DFT results

With GLLB-SC, we obtain for beta-quartz-type BeF2 (remark: doubtful) a hole eff. mass (directional harmonic avg.) of 7.330 m0. With LDA, we obtain for Cs2Pb2Cl3IBr2 (space group Pmm2) a hole eff. mass (directional harmonic avg.) of 0.198 m0. With GGA-PBEsol, we obtain for Co4SbAs3S4 (space group R3) a hole eff. mass (directional harmonic avg.) of 0.487 m0 and an energy of mixing ΔE_mix (reference states: CoSbS and CoAsS, both in space group P213) of 20.81 meV atom⁻¹. Calculations on Sc2Ge2S5 (space group P-3m1) with rev-vdW-DF2 yield a hole eff. mass (directional harmonic avg.) of 0.552 m0. With PBEsol+D3, we obtain for InGaAlAs3 (space group Imm2) a hole eff. mass (directional harmonic avg.) of 0.090 m0. Calculations on a sheet of GeSb2S2Te2 (space group R3m) (1 layer) with r2SCAN+rVV10 yield a hole eff. mass (directional harmonic avg.) of 0.784 m0. With GGA-PBEsol, we obtain for NaBiSSe (space group R3m) (remark: doubtful) a hole eff. mass (directional harmonic avg.) of 0.774 m0. With GGA-PBE, we obtain for Ba2SnPbTi4O12 (space group Amm2) (remark: doubtful) a hole eff. mass (directional harmonic avg.) of 1.484 m0. Calculations on MgZn3F8 (space group Immm) with r²SCAN (remark: doubtful) yield a hole eff. mass (directional harmonic avg.) of 2.402 m0. With r²SCAN, we obtain for In2Ga4ScAlO12 (space group P1) (remark: doubtful) a hole eff. mass (directional harmonic avg.) of 3.464 m0. Calculations on BiOI (space group Pnma) with LDA yield a hole eff. mass (directional harmonic avg.) of 0.706 m0. With rVV10, we obtain for a sheet of Hf2ZrS2Se4 (space group Cm) (1 layer) a hole eff. mass (directional harmonic avg.) of 0.207 m0. Calculations on Hf4Sn2SiGeO16 (space group P-4m2) with mBJ yield a hole eff. mass (directional harmonic avg.) of 1.775 m0. Calculations on InGaS2 (space group R3m) with PBEsol+D3 yield a hole eff. mass (directional harmonic avg.) of 0.273 m0. Calculations on CdZnGe2O6 (space group R3) with r²SCAN (remark: doubtful) yield a hole eff. mass (directional harmonic avg.) of 2.514 m0. With GGA-PBE, we obtain for Na2TaNbO6 (space group R3) (remark: doubtful) a hole eff. mass (directional harmonic avg.) of 2.545 m0.